Simulation summary

Within r2SCAN, Mg14ZrAl in Amm2 is found to have an occupation n_4d per Zr atom of 3.9, a Zr 4d-band center vs. EF (occupied states) of -1.25 eV, an occupation n_3p per Al atom of 3.3 and an Al 3p-band center vs. EF (occupied states) of -2.50 eV.

orthorhombic Ca7InN4 in Pbam, orthorhombic was studied in r2SCAN, where its occupation n_5s per In atom equals 1.6, its In 5s-band center vs. EF (occupied states) equals -5.10 eV, its occupation n_5p per In atom equals 2.7, its In 5p-band center vs. EF (occupied states) equals -1.13 eV, its occupation n_2p per N atom equals 4.9 and its N 2p-band center vs. EF (occupied states) equals -1.34 eV.

tetragonal Sr5Pd2Au in I4/mcm, tetragonal was studied in r2SCAN, where its occupation n_4d per Pd atom equals 9.7, its Pd 4d-band center vs. EF (occupied states) equals -2.84 eV, its occupation n_5d per Au atom equals 9.9 and its Au 5d-band center vs. EF (occupied states) equals -4.39 eV.

monoclinic InVSbO6 in C2/c, monoclinic was studied in r2SCAN+U, where its occupation n_5s per Sb atom equals 0.7, its VBM-referenced center of mass of the occupied Sb 5s partial DOS equals -8.84 eV, its occupation n_5p per Sb atom equals 1.0, its VBM-referenced center of mass of the occupied Sb 5p partial DOS equals -5.66 eV, its occupation n_2p per O atom equals 4.9 and its VBM-referenced center of mass of the occupied O 2p partial DOS equals -3.55 eV.

N-melilite (Y2Si3O3N4) was studied in r2SCAN, where its occupation n_4d per Y atom equals 1.2, its VBM-referenced center of mass of the occupied Y 4d partial DOS equals -3.25 eV, its occupation n_3p per Si atom equals 1.0, its VBM-referenced center of mass of the occupied Si 3p partial DOS equals -4.79 eV, its occupation n_2p per O atom equals 5.0 and its VBM-referenced center of mass of the occupied O 2p partial DOS equals -4.63 eV.

Within r2SCAN, NaCa2IO6 in P21/c is found to have an occupation n_5p per I atom of 1.4, a VBM-referenced center of mass of the occupied I 5p partial DOS of -5.59 eV, an occupation n_2p per O atom of 5.1 and a VBM-referenced center of mass of the occupied O 2p partial DOS of -1.86 eV.

Within r2SCAN, rhombohedral CsK(BH4)2 in R-3m, rhombohedral is found to have an occupation n_1s per H atom of 1.0 and a VBM-referenced center of mass of the occupied H 1s partial DOS of -1.64 eV.

Within r2SCAN+U, MnVO4·H2O in C2/c is found to have an occupation n_1s per H atom of 0.3 and a VBM-referenced center of mass of the occupied H 1s partial DOS of -7.26 eV.